LaAuGa (Imm2) | r²SCAN | average La Bader charge: 1.55 e | average Au Bader charge: -1.27 e | average Ga Bader charge: -0.27 e
monoclinic Ga₄MnO₈ (C2/m) | r2SCAN+U | average Mn Bader charge: 2.05 e | average Ga Bader charge: 1.99 e | average O Bader charge: -1.25 e
orthorhombic C₈H₁₂CoN₂O₄S (Pmc2₁) | r2SCAN+rVV10 | average N Bader charge: -1.15 e | average H Bader charge: 0.17 e | average Co Bader charge: 1.38 e | average C Bader charge: 0.05 e | average O Bader charge: -1.41 e | average S Bader charge: 4.05 e
monoclinic AgCs₄Br₂Cl (P2/m) | r2SCAN+rVV10 | average Cs Bader charge: 0.81 e | average Ag Bader charge: -0.70 e | average Br Bader charge: -0.84 e | average Cl Bader charge: -0.87 e
monoclinic CdBaRb₂F₆ (P2₁/c) | r²SCAN | average Rb Bader charge: 0.90 e | average Ba Bader charge: 1.70 e | average Cd Bader charge: 1.49 e | average F Bader charge: -0.83 e
monoclinic RhK₂H₂F₈ (P2₁/c) | r²SCAN | average K Bader charge: 0.92 e | average Rh Bader charge: 2.01 e | average H Bader charge: 0.75 e | average F Bader charge: -0.67 e
orthorhombic Cu₃ScLa (Cmcm) | r²SCAN | average La Bader charge: 1.39 e | average Sc Bader charge: 1.49 e | average Cu Bader charge: -0.96 e
monoclinic OsTl₂O₂F₄ (C2/m) | r²SCAN | average Tl Bader charge: 0.92 e | average Os Bader charge: 2.66 e | average O Bader charge: -0.85 e | average F Bader charge: -0.70 e
orthorhombic NiEuGe₂ (Cmcm) | r²SCAN | average Eu Bader charge: 1.36 e | average Ni Bader charge: -0.45 e | average Ge Bader charge: -0.45 e
tetragonal CuPt₅Mg₂B₂ (P4/mbm) | r²SCAN | average Mg Bader charge: 1.67 e | average Pt Bader charge: -0.79 e | average Cu Bader charge: 0.25 e | average B Bader charge: 0.18 e
Ag3AuO2 (R-3m) | r²SCAN | average Ag Bader charge: 0.54 e | average Au Bader charge: 0.34 e | average O Bader charge: -0.98 e
orthorhombic GaDy (Cmcm) | r²SCAN | average Dy Bader charge: 1.44 e | average Ga Bader charge: -1.44 e